Calculated properties

Compound & System & Method & Remark & Result \\
\hline
amorphous In-Ga-Zn oxide (In:Ga:Zn = 4:2:3) & O atom (bonded to 1 In, 1 Ga and 1 Zn; 2.75 Å from the defect) at interstitial H (charge -1; as H on metal; nearest metals Zn at 1.6 Å, Zn at 2.0 Å, Ga at 2.5 Å, In at 3.2 Å and In at 3.2 Å) & HSE06 on r²SCAN geometries & such values missed their lab check; a learned potential made the glass; usually not the lowest form at this charge & oxygen-17 quadrupolar coupling C_Q -2.93 MHz \\
bare a-InGaZnO$_{4}$ & surface Zn atom (bonded to 3 O, and to Cl of the adsorbate; 1.6 Å below the adsorbate-free surface's top heavy atom) beside intact adsorbed TaCl5, surface concentration Γ = 0.86 nm⁻² & r²SCAN ΔSCF on r²SCAN+rVV10 geometries & its lab check passed, but had no case like this; one small patch, and a learned potential made the glass; partly dissociated, with a bond stretched by over 18%; a bond of the surface opens & ΔE$_{B}$(Zn 2p3/2) relative to the substrate line 0.22 eV; initial-state Zn 2p3/2 chemical shift referenced to the substrate signal 0.20 eV; final-state term of ΔE$_{B}$(Zn 2p3/2) relative to the substrate peak 0.02 eV \\